Q: What does r²SCAN+rVV10 give for Sb3 cluster adsorbed on clean TiC(100) (minimum-energy surface-parallel geometry)?
A: The shortest Sb-Sb distance within the cluster is 2.99 Å, the shortest distance to a surface C atom is 2.15 Å, the net Bader charge on the cluster is 0.42 e, the net Hirshfeld spin moment on the cluster is 0.0 μB and the adhesion energy against the free cluster frozen in this shape (positive if bound) is 6.20 eV.

Task: estimate the r²SCAN+rVV10 result for 5-atom antimony cluster on the (111) surface of platinum (lowest-energy non-flat-lying structure) (remark: the program warned about an electronic state).
Answer: shortest Sb-Sb distance within the cluster 3.01 Å, shortest distance to a surface Pt atom 2.58 Å, net Bader charge on the cluster 2.40 e, net Hirshfeld spin moment on the cluster 0.0 μB and adhesion energy against the free cluster frozen in this shape (positive if bound) 12.90 eV

Task: estimate the GGA-PBEsol result for Sb2 cluster adsorbed on clean RuAl(110) (minimum-energy surface-parallel geometry).
Answer: shortest Sb-Sb distance within the cluster 3.34 Å, shortest distance to a surface Ru atom 2.59 Å, net Bader charge on the cluster -0.05 e, net Hirshfeld spin moment on the cluster 0.0 μB and adhesion energy against the free cluster frozen in this shape (positive if bound) 7.82 eV

Q: What does r²SCAN+rVV10 give for a 4-atom Sb cluster on bare Si(100), with buckled dimers (p(2×2)) (lowest flat-lying form)?
A: The shortest Sb-Sb distance within the cluster is 2.87 Å, the shortest distance to a surface Si atom is 2.59 Å, the net Bader charge on the cluster is 0.01 e, the net Hirshfeld spin moment on the cluster is 0.0 μB and the adhesion energy against the free cluster frozen in this shape (positive if bound) is 8.60 eV.

Q: What does r²SCAN+rVV10 give for a 5-atom Sb cluster on bare rutile TiO2(110) (lowest flat-lying form) (remark: depends on the slab's thickness)?
A: The shortest Sb-Sb distance within the cluster is 2.67 Å, the shortest distance to a surface O atom is 2.02 Å, the net Bader charge on the cluster is 1.00 e, the net Hirshfeld spin moment on the cluster is 0.0 μB and the adhesion energy against the free cluster frozen in this shape (positive if bound) is 2.52 eV.

Q: What does r²SCAN+rVV10 give for a 3-atom Sb cluster on bare Ge(100), with buckled dimers (p(2×2)) (lowest flat-lying form)?
A: The shortest Sb-Sb distance within the cluster is 2.83 Å, the shortest distance to a surface Ge atom is 2.66 Å, the net Bader charge on the cluster is 0.11 e, the net Hirshfeld spin moment on the cluster is 0.0 μB and the adhesion energy against the free cluster frozen in this shape (positive if bound) is 4.12 eV.